Computed values

formula & system & method & remark & result \\
\hline
OH-terminated amorphous SiO2 (4.1 OH nm⁻²) & reaction Mo(CO)6 → Mo(CO)5* + CO at a full inhibitor layer of butylphosphonic acid (bound by BuPO3H2 + OH* → PC4H10O3* + H2O; 3.4 per nm²), less one molecule per cell,, supercell area 1.45 nm², p_gas = 10 Pa & transition-state theory on optB88-vdW//r2SCAN+rVV10 & not checked against measurements; from a constrained structure, not a true saddle; one patch of a glass that a learned potential made; the slab has a lower form; with estimated vibrations & log10 of the net rate per site in s⁻¹ at 150 °C, for this reaction in the absence of competing ones -16.3; log10 of the net rate per site in s⁻¹ at 250 °C, for this reaction in the absence of competing ones -12.1; log10 of the net rate per site in s⁻¹ at 350 °C, for this reaction in the absence of competing ones -10.2 \\
amorphous Si3N4 with 4.3 NH2 and 4.3 NH per nm² & reaction NH2* + CF3C2H4SH → C3H4F3S* + NH3, 1.16 nm² cell, gas at 10 Pa & transition-state theory on ωB97M-V//r2SCAN+rVV10 & r2SCAN+rVV10 missed its lab check on sticking probabilities; its edge-sharing tetrahedra may be unusually reactive; one patch of a glass that a learned potential made; the slab has a lower form & log10 of the net rate per site in s⁻¹ at 150 °C, for this reaction in the absence of competing ones -5.6; log10 of the net rate per site in s⁻¹ at 250 °C, for this reaction in the absence of competing ones -4.8; log10 of the net rate per site in s⁻¹ at 350 °C, for this reaction in the absence of competing ones -4.4; log10 of the net rate per site in s⁻¹ at 450 °C, for this reaction in the absence of competing ones -4.0 \\
Ru(0001) (clean surface) & reaction Ru(C6H6)(chd) → C12H13Ru* + H* (by C-H scission; Ru(C6H6)(chd) = (benzene)(1,3-cyclohexadiene)ruthenium), supercell area 1.01 nm², p_gas = 10 Pa & transition-state theory on rev-vdW-DF2//r2SCAN+rVV10 & this method missed its lab check on sticking probabilities; assumes that the H is carried off; crowded by its periodic images; the adsorbed molecule has a nearly broken bond & log10 of the net rate per site in s⁻¹ at 150 °C, for this reaction in the absence of competing ones 4.2; log10 of the net rate per site in s⁻¹ at 250 °C, for this reaction in the absence of competing ones 4.2; log10 of the net rate per site in s⁻¹ at 350 °C, for this reaction in the absence of competing ones 4.1; log10 of the net rate per site in s⁻¹ at 450 °C, for this reaction in the absence of competing ones 4.1 \\